DFT results

Within harmonic transition-state theory on rev-vdW-DF2, HCHO* dissociation to HCO* + H* on PF3/Ru(0001) with 2.9 PF3 species/nm² (lateral cell area: 1.02 nm²) (remark: this method missed its lab check on clean surfaces' barriers) is found to have a 200 °C forward rate constant, log10(k/s⁻¹) of 12.7, a 300 °C forward rate constant, log10(k/s⁻¹) of 12.9, a 400 °C forward rate constant, log10(k/s⁻¹) of 13.0 and a log10 of the reverse reaction rate per site in s⁻¹ at unit coverages and 300 °C of 8.4.

the reaction H2* → 2 H* on Al-terminated Al3Ta(110) precovered with 3.6 N(CH3)2 per nm² (lateral cell area: 1.4 nm²) was studied in harmonic transition-state theory on rev-vdW-DF2 (remark: this method missed its lab check on clean surfaces' barriers; the saddle is mainly another motion than the bond's breaking), where its 200 °C forward rate constant, log10(k/s⁻¹) equals 1.1, its 300 °C forward rate constant, log10(k/s⁻¹) equals 2.7, its 400 °C forward rate constant, log10(k/s⁻¹) equals 3.9, its log10 of the reverse reaction rate per site in s⁻¹ at unit coverages and 300 °C equals 0.3 and its base-10 logarithm of the reaction probability per incident gas molecule at 300 °C, if not blocked by the layer equals -9.1.

the reaction Hf(NH3)Cp2Cl2* → HfCp2Cl2* + NH3* on Hf/N-terminated HfN(100) was studied in harmonic transition-state theory on optB88-vdW//rev-vdW-DF2 (remark: the same calculation in rev-vdW-DF2 missed its lab check on barriers; only an estimate, as no saddle converged), where its 200 °C forward rate constant, log10(k/s⁻¹) equals 11.9, its 300 °C forward rate constant, log10(k/s⁻¹) equals 12.3, its 400 °C forward rate constant, log10(k/s⁻¹) equals 12.6 and its log10 of the reverse reaction rate per site in s⁻¹ at unit coverages and 300 °C equals 3.8.

conversion of surface-bound cyclo[CCCH2CH2CHCHCH2CH2] to cyclo[CCCH2CH2CCHCH2CH2] by O adatoms, with OH* as co-product, on Ir(100) was studied in harmonic transition-state theory on RPBE//rev-vdW-DF2, where its base-10 logarithm of the per-site forward rate constant in s⁻¹ at 200 °C and unit coverages equals 2.2, its base-10 logarithm of the per-site forward rate constant in s⁻¹ at 300 °C and unit coverages equals 4.1, its base-10 logarithm of the per-site forward rate constant in s⁻¹ at 400 °C and unit coverages equals 5.4 and its log10 of the reverse reaction rate per site in s⁻¹ at unit coverages and 300 °C equals -0.2.

the reaction AlH3(N(CH3)3)* → AlH3* + N(CH3)3* on Al-terminated θ-CuAl2(001) precovered with 2.2 Me-amd per nm² (1.83 nm² cell, Me-amd: N,N'-dimethylacetamidinate) was studied in harmonic transition-state theory on rev-vdW-DF2 (remark: this method missed its lab check on clean surfaces' barriers; the layer has a lower arrangement that the search missed; the layer rearranges into a higher form than its reference, and a lower one may exist; no saddle, and the path may rise further; may be too fast, as any rise to the separated fragments isn't counted), where its 200 °C forward rate constant, log10(k/s⁻¹) equals 2.3, its 300 °C forward rate constant, log10(k/s⁻¹) equals 4.2, its 400 °C forward rate constant, log10(k/s⁻¹) equals 5.5 and its base-10 logarithm of the reaction probability per incident gas molecule at 300 °C, if not blocked by the layer equals -4.0.

Within harmonic transition-state theory on rev-vdW-DF2, the reaction SiH3CH3* → SiH2CH3* + H* on Ni-terminated δ-Ni2Si(100) (axes b < a < c) precovered with 7.6 CH3 per nm² (1.05 nm² cell) (remark: this method missed its lab check on clean surfaces' barriers; the layer rearranges into a higher form than its reference, and a lower one may exist; the search may have missed a lower arrangement of the layer; getting through the layer probably has a higher barrier) is found to have a 200 °C forward rate constant, log10(k/s⁻¹) of 5.2, a 300 °C forward rate constant, log10(k/s⁻¹) of 6.0, a 400 °C forward rate constant, log10(k/s⁻¹) of 6.6 and a base-10 logarithm of the reaction probability per incident gas molecule at 300 °C, if not blocked by the layer of -6.9.

Within harmonic transition-state theory on RPBE//rev-vdW-DF2, the step Ti(CH3)Cl3* + H* -> TiCl3* + CH4* on Si-terminated C54 TiSi2(111) at 17.6 H per nm² precoverage (lateral cell area: 1.36 nm²) (remark: the surface itself rearranges; the layer rearranges into a higher form than its reference, and a lower one may exist; it may split as it lands; the layer has a lower arrangement that the search missed; the barrier may be far too high, as the path may not begin at the reactant's lowest pose; the search may have missed a lower arrangement of the layer; may include a further rebuilding of the surface; may be too fast, as any rise to the separated fragments isn't counted) is found to have a base-10 logarithm of the per-site forward rate constant in s⁻¹ at 200 °C and unit coverages of 5.0, a base-10 logarithm of the per-site forward rate constant in s⁻¹ at 300 °C and unit coverages of 6.6 and a base-10 logarithm of the per-site forward rate constant in s⁻¹ at 400 °C and unit coverages of 7.7.

Within harmonic transition-state theory on r2SCAN+rVV10//rev-vdW-DF2, the reaction Rh(acac)(cod)* → Rh(acac)* + cod* on Rh(211) precovered with 5.6 Al per nm² (1.78 nm² cell, acac: acetylacetonate, cod: 1,5-cyclooctadiene) (remark: the same calculation in rev-vdW-DF2 missed its lab check on clean surfaces' barriers; it may split as it lands; the slab's lower magnetic state isn't used; may be too fast, as any rise to the separated fragments isn't counted) is found to have a 200 °C forward rate constant, log10(k/s⁻¹) of 3.0, a 300 °C forward rate constant, log10(k/s⁻¹) of 4.9 and a 400 °C forward rate constant, log10(k/s⁻¹) of 6.3.

the SiH2N(CH3)2–H bond-breaking step SiH3N(CH3)2* → SiH2N(CH3)2* + H* on Si-terminated t-MoSi2(112) with 4.0 N(CH3)2 nm⁻² preadsorbed (lateral cell area: 1.24 nm²) was studied in harmonic transition-state theory on rev-vdW-DF2 (remark: this method missed its lab check on clean surfaces' barriers; the surface itself rearranges; may be too fast, as any rise to the separated fragments isn't counted), where its 200 °C forward rate constant, log10(k/s⁻¹) equals -1.8, its 300 °C forward rate constant, log10(k/s⁻¹) equals 0.4, its 400 °C forward rate constant, log10(k/s⁻¹) equals 2.0 and its base-10 logarithm of the reaction probability per incident gas molecule at 300 °C, if not blocked by the layer equals -13.0.

Within harmonic transition-state theory on r2SCAN+rVV10//rev-vdW-DF2, the reaction Rh(acac)2* + H* → Rh(acac)* + Hacac* on Al/Rh-terminated RhAl(110) (Hacac: acetylacetone (enol), acac: acetylacetonate) (remark: the same calculation in rev-vdW-DF2 missed its lab check on barriers; the saddle is only one stage's, and another may be higher; a lower path, on which other bonds change too, may exist; the barrier may be far too high, as the path may not begin at the reactant's lowest pose; DFT didn't follow the whole path) is found to have a base-10 logarithm of the per-site forward rate constant in s⁻¹ at 300 °C and unit coverages of -2.6, a base-10 logarithm of the per-site forward rate constant in s⁻¹ at 400 °C and unit coverages of -0.1 and a log10 of the reverse reaction rate per site in s⁻¹ at unit coverages and 300 °C of 2.0.

adsorbed CH3C(O)CHCCH2 → adsorbed CH3CCHCCH2 + adsorbed O on η2-CuAl(001) with Al/Cu termination, lattice axes labelled so that b < c < a was studied in harmonic transition-state theory on optB88-vdW//rev-vdW-DF2 (remark: the same calculation in rev-vdW-DF2 missed its lab check on barriers; the surface itself rearranges), where its 200 °C forward rate constant, log10(k/s⁻¹) equals 5.0, its 300 °C forward rate constant, log10(k/s⁻¹) equals 6.2, its 400 °C forward rate constant, log10(k/s⁻¹) equals 7.2, its log10 of the reverse reaction rate per site in s⁻¹ at unit coverages and 300 °C equals 1.5 and its log₁₀ of the surface reaction probability per collision from the gas phase at 300 °C equals 0.0.

Within harmonic transition-state theory on optB88-vdW//rev-vdW-DF2, the reaction Al(C2H5)2(EtCp)* → Al(C2H5)2* + (EtCp)* on Al-terminated RuAl(100) (remark: the same calculation in rev-vdW-DF2 missed its lab check on barriers; an adsorbate's ring lies on the surface, and has nearly left its metal; no saddle, and the path may rise further) is found to have a 200 °C forward rate constant, log10(k/s⁻¹) of 12.0, a 300 °C forward rate constant, log10(k/s⁻¹) of 12.1 and a 400 °C forward rate constant, log10(k/s⁻¹) of 12.2.

splitting of chemisorbed PH2 into adsorbed PH and a hydrogen adatom on Si-terminated Mo5Si3(110) was studied in harmonic transition-state theory on r2SCAN+rVV10//rev-vdW-DF2 (remark: the same calculation in rev-vdW-DF2 missed its lab check on barriers; the barrier may be too low, as DFT didn't follow the whole path), where its 200 °C forward rate constant, log10(k/s⁻¹) equals 2.7, its 300 °C forward rate constant, log10(k/s⁻¹) equals 4.6, its 400 °C forward rate constant, log10(k/s⁻¹) equals 5.9 and its log10 of the reverse reaction rate per site in s⁻¹ at unit coverages and 300 °C equals 4.6.

Within harmonic transition-state theory on r2SCAN+rVV10//rev-vdW-DF2, Si3H8(ads) → SiH3SiHSiH3(ads) + H(ads) on Si-terminated TaSi2(10-12), CH3O-precovered at 7.9 nm⁻² (lateral cell area: 1.53 nm²) (remark: the same calculation in rev-vdW-DF2 missed its lab check on clean surfaces' barriers; the surface itself rearranges; the layer rearranges into a lower form than its reference; an adsorbed state may be short-lived; it may split as it lands; the layer has a lower arrangement that the search missed; counts from the reactant's rearranged layer; the top may be too high, as its layer is in a higher form than the reactant's; the search may have missed a lower arrangement of the layer; may include a further rebuilding of the surface; getting through the layer probably has a higher barrier; only an estimate, as no saddle converged; further bonds break past the saddle) is found to have a 200 °C forward rate constant, log10(k/s⁻¹) of -4.1, a 300 °C forward rate constant, log10(k/s⁻¹) of -1.7 and a 400 °C forward rate constant, log10(k/s⁻¹) of 0.1.

Within harmonic transition-state theory on rev-vdW-DF2, the elementary step Mo(C6H6)* + O* -> Mo* + cyclo[CH(O)CHCHCHCHCH]* on the Mo(321) surface (remark: this method missed its lab check on barriers; an adsorbate's ring lies on the surface, and has nearly left its metal; the barrier may be far too high, as the path may not begin at the reactant's lowest pose; the path's real top is probably higher; only an estimate, as no saddle converged) is found to have a base-10 logarithm of the per-site forward rate constant in s⁻¹ at 200 °C and unit coverages of -14.4, a base-10 logarithm of the per-site forward rate constant in s⁻¹ at 300 °C and unit coverages of -9.5 and a base-10 logarithm of the per-site forward rate constant in s⁻¹ at 400 °C and unit coverages of -6.1.

the elementary step NH3(ads) + I(ads) → NH2(ads) + HI(ads) on the Al-terminated (100) surface of NiAl was studied in harmonic transition-state theory on RPBE//rev-vdW-DF2 (remark: no saddle, and the path may rise further), where its base-10 logarithm of the per-site forward rate constant in s⁻¹ at 200 °C and unit coverages equals -5.9, its base-10 logarithm of the per-site forward rate constant in s⁻¹ at 300 °C and unit coverages equals -2.4, its base-10 logarithm of the per-site forward rate constant in s⁻¹ at 400 °C and unit coverages equals 0.0 and its log10 of the reverse reaction rate per site in s⁻¹ at unit coverages and 300 °C equals 8.6.